Calculated properties

compound  symmetry  system  functional  volume [Å³ per atom]
kesterite Cu2ZnGeTe4  -  +2% uniaxial strain along [100]  SevenNet-l3i5 (machine-learned potential)  28
Y2InC (yttrium indium carbide)  R-3m, #166  -  r2SCAN  23